Calculated properties

According to r²SCAN, hydrogen interstitial (H_i) in amorphous In-Zn oxide with In:Zn = 2:1 (charge -1, H bonded to an O whose In neighbours lie at 2.19, 2.28, 2.32 Å, next O at 2.09 Å from the H) (remark: a learned potential made the glass; this method's wavenumbers just missed their lab check) has a harmonic ν(O-H) of 3540 1/cm, a r(O–H) of 0.978 angstrom and a Bader charge of H of 0.59 e.
At the r2SCAN-D4//PBE0-D3(BJ) level, the gas-phase reaction Ta(NtBu)H(NEt2)2 → Ta(NtBu)(NEt2) + HNEt2 (remark: not checked against measurements; the saddle lies below the separated products) shows an enthalpy of activation at 298 K (one step) of 239.1 kJ/mol.
At the HISS level, one extra H2O molecule (intact or dissociated into two OH groups) in low-density a-InGaZnO4 (4.75 g/cm³) (at a site beside a void where it rests at charge 0 as two hydroxyls, with O bonded to Zn at 2.00 Å, In at 2.30 Å, In at 2.51 Å, and O bonded to Zn at 2.01 Å, In at 2.19 Å) (remark: a learned potential made the glass; not checked against measurements, and a related check on crystals missed; one site in one model) shows a dissociation energy ΔE_diss (intact molecule → two hydroxyls) of -0.11 eV.
At the HSE06 on r2SCAN geometries level, a Ga atom (bonded to 4 O; 3.99 Å from the defect) at interstitial H (charge -1; as H on metal; nearest metals Ga at 1.6 Å, In at 2.4 Å, Zn at 2.9 Å, Ga at 2.9 Å and Ga at 3.0 Å) in amorphous In-Ga-Zn oxide (In:Ga:Zn = 1:3:6) (remark: such values missed their lab check; a learned potential made the glass; usually not the lowest form at this charge) shows a C_Q (e²qQ/h) of ⁷¹Ga of 10.3 MHz.
According to ωB97X-D3(BJ), the gas-phase oxidative addition of H2O to RhH(CO)3 to form RhH2(OH)(CO)3 (remark: a species has a lower, rearranged form) has a q_Hirshfeld(Rh) in the product of 0.29 e.
According to r²SCAN, a Ga atom (neighbours O at 1.83, 1.87 and 1.89 Å; H at 1.60 Å; nearest metal Ga at 3.14 Å; 1.6 Å from the defect) at interstitial H (charge -1; as H on metal; nearest metals Ga at 1.6 Å, In at 2.1 Å, Ga at 2.9 Å, Ga at 3.3 Å and Ga at 3.7 Å) in a-InGaZnO (In:Ga:Zn = 2:1:1) (remark: such values missed their lab check; a learned potential made the glass; usually not the lowest form at this charge; includes a lasting rearrangement of the glass) has a C_Q (e²qQ/h) of ⁷¹Ga of -14.3 MHz and an asymmetry parameter η of the electric field gradient tensor of 0.13.
At the ωB97M-V//r2SCAN+rVV10 level, N2 on fluorinated alpha-Al2O3(0001) with 15.3 bridge-bonded F per nm² (intact molecule, surface coverage 0.73 nm^-2) (remark: not checked against measurements) shows an adsorption energy (negative if bound) of -0.11 eV.
According to harmonic transition-state theory on rev-vdW-DF2, the decomposition of surface-bound SiH3SiHSiH3 to surface-bound SiH3SiH and SiH3 on silicon-terminated TaSi2(10-12) (remark: this method missed its lab check on barriers; an adsorbate has partly split; the saddle has no imaginary mode on a rigid slab; the saddle is mainly another motion than the bond's breaking; further bonds break past the saddle) has a log10 of the forward rate constant in s⁻¹ at 200 °C of 9.8, a log10 of the forward rate constant in s⁻¹ at 300 °C of 10.3 and a log10 of the forward rate constant in s⁻¹ at 400 °C of 10.6.
At the HSE06 ΔSCF on r2SCAN+rVV10 geometries level, a C atom (in C7H12HfNO2; bonded to 3 H and N; one of 2 alike) of the adsorbed product of the step O-Hf(C5H5)(NMe2)2* + H2O2 → O-Hf(C5H5)(NMe2)(OOH)* + HNMe2 (earlier: HfCp(NMe2)3 binds at O-H and loses NMe2 as HNMe2) on SiO2(101) (α-cristobalite, single SiOH: 4.9 nm⁻²) (surface concentration Γ = 0.61 nm⁻²) (remark: not checked against measurements; the product may have lower forms) shows a binding-energy shift of the C 1s photoelectron line from that of C with 3 H and one N as bonded neighbours in the gaseous HfCp(NMe2)3 precursor of 0.00 eV.
At the r2SCAN + a Boltzmann size-effect model level, Ni2ScAl (space group Fm-3m) ((001) top surface, current along [110], single crystal with fully diffuse surfaces) (remark: not checked against measurements; its bulk resistivity comes from a calculation that missed its lab check) shows a thin-film resistivity at 295 K and 5 nm thickness of 17.4 μΩ cm, a thin-film resistivity at 295 K and 10 nm thickness of 15.5 μΩ cm and a thin-film resistivity at 295 K and 20 nm thickness of 14.5 μΩ cm.
At the LAK on r2SCAN geometries level, an In atom (bonded to 5 O at 2.08 to 2.25 Å) in a-InGaZnO (In:Ga:Zn = 4:1:1) (melt-quench model no. 2, without defects) (remark: such values missed their lab check, which had only other elements; a learned potential made the glass; the sign means little, as η is near 1) shows an indium-115 quadrupolar coupling C_Q of -134 MHz.
According to HISS, interstitial-type O defect near the boundary of non-crystalline Al2O3 on non-crystalline InGaZnO4 (z = 5.0 Å into a-Al2O3 (z = 0 at interface 2), bonding neighbors: q = 0, 2 Al + 1 O, and q = -2, 3 Al) (remark: one site in one model; shallow levels aren't counted) has a stable charge state at the a-InGaZnO4 VBM of 0.00 e and an equilibrium defect charge in the n-type limit, EF = EC of amorphous InGaZnO4 of -2 e.
At the PBEsol level, SnAuCa (space group No. 44) (r2SCAN-optimized geometry with lattice parameters a < b < c) shows a specific Sharvin conductance, (001) plane of 0.228 ×10¹⁵ S/m², a specific Sharvin conductance, (100) plane of 0.261 ×10¹⁵ S/m², a specific Sharvin conductance, (010) plane of 0.384 ×10¹⁵ S/m², a specific Sharvin conductance, (110) plane of 0.313 ×10¹⁵ S/m², a specific Sharvin conductance, (101) plane of 0.250 ×10¹⁵ S/m² and a specific Sharvin conductance, (011) plane of 0.341 ×10¹⁵ S/m².
According to rev-vdW-DF2//r2SCAN+rVV10, (ethylcyclopentadienyl)(pyrrolyl)ruthenium adsorbed on a full inhibitor layer of bis(dimethylamino)dimethylsilane (bound by SiMe2(NMe2)2 → SiC6H17N2* + ½ H2; 1.9 per nm²) on bare Ru(0001) (1.57 nm² cell) (remark: not checked against measurements; it binds more strongly between the inhibitors) has an E_ads of the molecule (negative = bound) of -0.64 eV.
According to r²SCAN, solute P at a Σ = 3 (110) twist boundary in BCC Mo (0.84 nm² per solute atom) (remark: not checked against measurements) has a solute segregation energy at the as-cleaved fracture surface, no redistribution to more stable sites, relative to a substitutional site in bulk Mo (negative means attraction to the surface) of -2.02 eV.
According to PBEsol (partly with r2SCAN force constants) + T-matrix and Boltzmann transport, Bi on Zn's site in wurtzite ZnO (space group P63mc) (charge +1, no free-carrier scattering, 1e20 defects/cm³, averaged over directions) (remark: the same calculation in r2SCAN missed its lab check on dopants that give free carriers; the defect's scattering is probably a little low) has a LTC at 300 K with the defect modelled solely by changes in interatomic force constants of 28.0 W/m·K.
At the PBEsol level, the Co interstitial in ordered Hf0.5Zr0.5O2 (space group No. 7) (ordered alloy, lowest-energy configuration along the migration path) (remark: a rival form or path lies close; the supercell may bias an open shell's anisotropy; not checked against measurements) shows a lowest diagonal component of the elastic dipole tensor in its principal axes, for charge state +3 and a Fermi level at the valence band edge (positive if it swells the crystal) of 10.9 eV, a middle eigenvalue of the elastic dipole tensor, charge state +3, EF at the valence band maximum (positive for lattice expansion) of 12.9 eV and a most positive principal value of the elastic dipole tensor for charge state +3, Fermi level pinned at the VBM (positive for an expansive defect) of 31.7 eV.
According to ωB97M-V//ωB97X-D3(BJ), the gas-phase dissociative ionization e⁻ + NiHI → NiH⁺ + I + 2 e⁻ (remark: not checked against measurements) has a thermochemical threshold Eth(0 K) of 10.69 eV.
At the r²SCAN level, B at the (221)[1-10] Σ9 STGB of fcc Ir (interstitial dopant, areal concentration 2.25×10¹⁸ m⁻²) shows a nearest-neighbour B–Ir spacing (minimum) of 2.10 angstrom, a B solute Bader net charge of 0.33 e and a solute-induced expansion normal to the boundary (relative to the clean boundary) of 0.08 angstrom.
According to a collision-limit estimate on r2SCAN-D4//PBE0-D3(BJ), the gas-phase reaction In(OiPr) → In + OiPr (remark: not checked against measurements; spin-orbit coupling is treated only roughly) has a log10 of an upper bound on the high-pressure rate constant in s⁻¹ at 200 °C of -20.3, a log10 of an upper bound on the high-pressure rate constant in s⁻¹ at 300 °C of -13.9 and a log10 of an upper bound on the high-pressure rate constant in s⁻¹ at 400 °C of -9.4.
At the r2SCAN+rVV10//rev-vdW-DF2 level, adsorbed MoF6 on β-phase Mo2N(001) with a mixed Mo–N termination (remark: the same calculation in rev-vdW-DF2 missed its lab check; may include the slab's own magnetism) shows an adsorption energy E_ads (negative = bound) of -5.04 eV and a formation energy with Mo(s), HF(g) and H2(g) as reference states of -6.58 eV.
At the G0W0@r2SCAN + r2SCAN relaxation energies level, Sr substituting for C in 3C-SiC (remark: not converged with the cell's size; not checked against measurements) shows an E(2+/+) - E_VBM of 1.57 eV.
According to r2SCAN with semicore states, an O atom (bonded to 3 In at 2.03 to 2.10 Å) in a-InGaZnO (In:Ga:Zn = 3:1:1) (melt-quench model no. 2, without defects) (remark: such values missed their lab check; a learned potential made the glass) has a C_Q (e²qQ/h) of ¹⁷O of 4.93 MHz.
According to optB88-vdW//rev-vdW-DF2, cleavage of hydrogen from surface-bound COOH, with CO2 and H both staying adsorbed, on Mo3Si(110) terminated by silicon (remark: the same calculation in rev-vdW-DF2 missed its lab check) has an activation energy from the adsorbed reactant of 0.95 eV.